DFT results

Formula & System & Functional & Remark & Stable charge across the gap of 4H-SiC [e] \\
\hline
O vacancy with added 2 F near the interface of SiO2 on the polar faces of 4H-SiC & 3.1 Å from interface 1 on the amorphous SiO2 side, Si-face (0001) 4H-SiC/SiO2 interface & HSE06 hybrid DFT & one site in one model; shallow levels aren't counted; its depth differs with its charge & 0.00 \\
O vacancy plus 2 F close to the interface between Al2O3 and 4H-polytype SiC(0001) & 0.8 Å from interface 1 on the amorphous Al2O3 side, Si-face (0001) 4H-SiC/Al2O3 interface & r2SCAN meta-GGA & one site in one model; shallow levels aren't counted; includes a wider rearrangement of the stack & 0.00 \\